Computed values

Task: estimate the DFT-PBEsol result for Ga substituting for Si in PtSi2 (Pnnm) (1 in 16).
Answer: DOS near EF (about ±0.4 eV) 0.337 states/eV per atom

Task: estimate the DFT-PBEsol result for tetragonal ordered Ta0.75Nb0.25 (P4/mmm, no. 123).
Answer: DOS near EF (about ±0.4 eV) 1.311 states/eV per atom